First-principles data

The etch step (*Si)2(*SiH)SiF + HF(g) → (*Si)2SiF2 + *SiH2 (HF breaking the Si-Si dimer bond) on Si(100)-(2×1) passivated with one H per dimer atom (two per dimer) (1.18 nm² cell) was studied in HSE06-D3(BJ)//r2SCAN+rVV10 (remark: not checked against measurements), where its adsorption energy E_ads prior to reaction, with negative values for exothermic adsorption equals -0.33 eV and its energy change from the separated reactants to the product equals -1.38 eV.

Within HSE06-D3(BJ)//r2SCAN+rVV10, the reaction O-H* + Mo(NMe2)4 → O-Mo(NMe2)3* + HNMe2 (first ligand exchange) on α-cristobalite SiO2(101) with 4.9 single Si-OH groups per nm² (1.63 nm² cell) (remark: not checked against measurements) is found to have an E_ads of the unreacted molecule (negative = bound) of -1.01 eV and a reaction energy from separated reactants to separated products, best site found of -1.16 eV.

The reaction GeH4(g) → GeH3* + H* (dissociative adsorption) at two bonded surface atoms (bare Ge and bare Ge) on otherwise H-covered Si(110) (1.25 nm² cell) was studied in HSE06-D3(BJ)//r2SCAN+rVV10 with a CCSD(T) cluster correction (remark: not checked against measurements), where its E_ads of the unreacted molecule (negative = bound) equals -0.35 eV and its energy change on going from the separated reactants to the product equals -1.99 eV.